Simulation summary

Mg₂Sn₂As₃P in C2, at T = 600 K
functional: r2SCAN+rVV10
phononic part of the thermal conductivity: 5.4 W/(m K)
lattice thermal conductivity κl in the absence of isotopic disorder: 5.5 W/(m K)
κL at 100 nm grain size: 2.8 W/(m K)
phonon thermal diffusivity: 3.6 mm²/s
isochoric heat capacity per unit volume: 1.52 MJ/(m³ K)
specific-heat-weighted anharmonic phonon linewidth in percent of frequency: 2.2

Ba3Sr3Sb4As2 in P-62m
functional: r2SCAN+rVV10 and r2SCAN
maximum e33 over all directions: 0.08 C/m²
maximum longitudinal piezoelectric strain coefficient: 2.7 pC/N
largest shear piezoelectric modulus d: 5.3 pC/N
magnitude of the hydrostatic piezoelectric coefficient dh: 0.0 pC/N
maximum g33 over all directions: 30.0 mV m/N
maximum thickness-mode electromechanical coupling coefficient k_t²: 0.1 %

BeF₂ in P6₂22
functional: r²SCAN
no: 1.308
refractive index for polarisation parallel to the c-axis: 1.311
experimental value: BeF2 (amorphous): refractive index 1.275 (visible light, printed wavelength doubtful); BeF2 (phase not stated): refractive index 1.328 (at 589 nm)

InTaS₂ in P6₃/mmc
functional: r2SCAN+rVV10
first-neighbor distance r(Ta–S): 2.47 Å
first-neighbor distance r(In–S): 3.27 Å